According to DFT (PBEsol), chalcopyrite BCuS₂ (ε_biax = -1.2% in the (001) plane) has a low-frequency dielectric constant of 9.7. At the DFT (PBE) level, monoclinic H₂KNaS₂ in Pm (remark: doubtful) shows a low-frequency dielectric constant of 12.9. According to DFT (PBEsol), monoclinic GaLiO₄Si in C2/m (P = 8 GPa) has a low-frequency dielectric constant of 9.8. According to DFT (PBEsol), tetragonal InLiO₂ in I4₁/amd (ε_biax = +1.2% in the (001) plane) has a low-frequency dielectric constant of 23.7. At the DFT (PBEsol) level, tetragonal SSeZn₂ in P4̄m2 shows a low-frequency dielectric constant of 9.7. According to DFT (PBE), M'-O₄TaY in P2/c (biaxially strained by +1.6% in the (001) plane, cell otherwise fixed) has a low-frequency dielectric constant of 23.2. Experimentally, CsCl (Pm-3m) has a static permittivity of 7.2 (infrared reflectivity oscillator fit). According to DFT (LDA), rock-salt CsCl in Fm-3m has a low-frequency dielectric constant of 5.5. According to DFT (PBEsol), orthorhombic GeO₄Ti in Cmmm (ε_biax = -0.5% in the (010) plane) (remark: doubtful) has a low-frequency dielectric constant of 51.3.